1. AlF$_6$NiTl (space group P312), +3.6% biaxial strain in the (0001) plane, other dimensions held: PBEsol+U conduction-band effective mass 4.21 m_e
2. CoPtAl2 (space group P1): HSE06 (remark: doubtful: it includes the strain energy of another functional's geometry) energy relative to the P21 ordering 24.64 meV/atom
3. Ga4AlP2As3 (space group Imm2), +2.4% biaxial strain in the (010) plane: r2SCAN+rVV10 energy at which optical absorption first reaches 10 per micrometre 2.360 eV, optical reflectivity at a wavelength of 589 nm 34.49 %, refractive index at a wavelength of 589 nm 3.830, optical extinction coefficient at a wavelength of 589 nm 0.240, refractive index at a wavelength of 193 nm 1.347, optical extinction coefficient at a wavelength of 193 nm 2.749
4. CV$_2$ (space group P-3m1), +2.4% uniaxial strain along [0001]: LDA density of electronic states g(E) within roughly 0.2 eV on either side of the Fermi level 0.569 states/eV per atom, average electron speed at the Fermi level 1.999 10⁵ m/s
5. In$_2$MgN$_4$Si (space group I-42m): r2SCAN G$_{VRH}$ 78.15 GPa, VRH-averaged elastic modulus E 201.7 GPa, single-crystal elastic constant C11 237.7 GPa, single-crystal elastic constant C12 114.3 GPa, single-crystal elastic constant C13 135.5 GPa
6. manganese monoboride (MnB) (space group Cmcm), +0.8% biaxial strain in the (010) plane: vdW-DF2 density of electronic states g(E) within roughly 0.2 eV on either side of the Fermi level 0.733 states/eV per atom, average electron speed at the Fermi level 2.387 10⁵ m/s, electron spin polarization in an energy window around E$_F$ 26.10 %, largest local magnetic moment (spin contribution) 1.587 μ_B
7. ordered Hf$_{0.25}$Zr$_{0.75}$S$_{0.75}$Se$_{1.25}$ (space group Cm): r2SCAN+D3(BJ) computed direct band gap 0.818 eV
8. Mn3Cu2Cd3 (space group Immm): PET-OMat-S (machine-learned potential) (remark: without LO-TO splitting) top zone-centre optical mode 193 cm-1
9. Y8Te3Se (space group Amm2): MACE-MPA-0 (machine-learned potential) lowest zone-centre optic mode frequency (negative when imaginary) -32.55 cm-1
10. thiocarbamide (CH$_4$N$_2$S) (space group P2$_1$2$_1$2): optB88-vdW (remark: doubtful) harmonic average of the effective mass of holes over crystal directions 1.855 m_e
11. silver gallate (AgGaO$_2$) (space group Pna2$_1$), -0.5% biaxial strain in the (100) plane: r2SCAN median optical transition energy 6.727 eV, E$_{strain}$ 0.192 meV/atom, mean biaxial stress (tension positive) -0.391 GPa
12. Mo$_2$O$_4$Zn (space group Fd-3m), -0.75% uniaxial strain along [110]: PBEsol+DMFT computed band gap E$_g$ 0.00 eV
13. Ru2Pt7 (space group P-31m): PBEsol (remark: without LO-TO splitting) top zone-centre optical mode 197 cm-1
14. Ca$_3$HfO$_7$Ti (space group I4mm), at 4 GPa: HSE06 computed band gap E$_g$ 3.31 eV
15. CuNiRu (space group Imm2), at 7.5 GPa: PBEsol density of electronic states g(E) within roughly 0.2 eV on either side of the Fermi level 1.440 states/eV per atom, average electron speed at the Fermi level 2.116 10⁵ m/s
16. AgNb$_2$Pd$_3$ (space group P4mm), on the lattice of Hf2Pd3Ag: PBEsol density of electronic states g(E) within roughly 0.2 eV on either side of the Fermi level 0.750 states/eV per atom, single-crystal elastic constant C11 152.6 GPa, single-crystal elastic constant C12 185.2 GPa, single-crystal elastic constant C13 108.0 GPa, single-crystal elastic constant C33 238.3 GPa, single-crystal elastic constant C44 64.84 GPa